Calculated properties

An yttrium-for-zirconium substitution in a sheet of PtZrSSe3 (on 1 of 6 sublattice sites) was studied in DFT-HSE06 (remark: doubtful), where its workfunction equals 5.79 eV.
Within DFT-PBEsol, the (1 0 0) face of NbGeAs [P4/nmm, no. 129] (d_slab = 5.3 Å) is found to have a workfunction of 4.57 eV.
Within DFT (LDA), the (0 0 1) face of CoBa2N2 [I4/mmm, no. 139] (d_slab = 6.3 Å) is found to have a workfunction of 1.60 eV.
The (100) surface of BaMgGa3 [I-4m2] (6.8 Å film) was studied in HISS, where its workfunction equals 3.61 eV.
Within DFT-HSE06, the (100) surface of Ir3CuZn4 [I4/mmm] (4.2 Å film) is found to have a workfunction of 4.63 eV.
The (1 0 0) face of Cu3Ti [Pmmn, no. 59] (d_slab = 8.5 Å) was studied in WC, where its workfunction equals 4.41 eV.
Within DFT-r2SCAN, the (100) surface of MnFe3Co [Imm2] (6.0 Å film) (remark: doubtful) is found to have a workfunction of 3.96 eV.
The (1 0 0) face of SnSr2Sb2 [P4/mbm, no. 127] (d_slab = 12.3 Å) was studied in r2SCAN+SOC, where its workfunction equals 2.90 eV.